formula  case  method  remark  segregation energy at the preferred site with respect to the substitutional position in bulk Cu (negative = exothermic) [eV]
Zn-doped Σ9 (221)[1-10] symmetric tilt grain boundary of fcc Cu  one solute per 0.77 nm² of boundary area  r2SCAN  this method missed its lab check  -0.05